Simulation summary

Sr-Pd-Tl compound SrPd2Tl2 (space group I4/mmm, no. 139), wavelength: 633, thickness: 10 by PBEsol, from the optical spectrum => plasma energy of the free electrons 4.89 eV
Li-Mg-In compound LiMg2In3 (space group Pmma, no. 51), wavelength: 250, thickness: 10 by PBEsol, from the optical spectrum => plasma energy of the free electrons 6.75 eV
palladium telluride (PdTe) (space group P63/mmc, no. 194), wavelength: 633, thickness: 10 by PBEsol, from the optical spectrum => plasma energy of the free electrons 5.70 eV
titanium tungsten phosphide (TiWP2) (space group P63/mmc, no. 194), wavelength: 633, thickness: 10 by PBEsol, from the optical spectrum => plasma energy of the free electrons 2.73 eV
zinc arsenide (ZnAs) (space group F-43m, no. 216) by r2SCAN+rVV10, from the optical spectrum => plasma energy of the free electrons 6.40 eV
palladium arsenide (Pd2As) (space group Cmc21, no. 36) by r2SCAN, from the optical spectrum => plasma energy of the free electrons 2.94 eV
AgNb3S6 (space group P-62m) by r2SCAN, from the optical spectrum => plasma energy of the free electrons 2.47 eV
Cs-Mg-Bi compound CsMg2Bi2 (space group I4/mmm, no. 139), wavelength: 1550, thickness: 10 by r2SCAN, from the optical spectrum => plasma energy of the free electrons 2.43 eV